Crystal; Space group; System; Theory; Remark; ⁸⁹Y isotropic hyperfine coupling constant [MHz]; ⁸⁹Y uniaxial hyperfine constant (A∥ − a_iso)/2 [MHz]
cubic Y₂O₃; Ia3̄, #206; O vacancy defect complexed with a Ca atom occupying an Y lattice site (VO–CaY), charge 0, spin 1/2, on the Y site with 6 O at a mean 2.28 Å, about C1 symmetry, nucleus: Y with 5 O at 2.20 to 2.31 Å, 4.24 Å from the atom with the most spin; r²SCAN on HSE06 geometries; the isotropic part lacks core polarization; -73.8; -5.34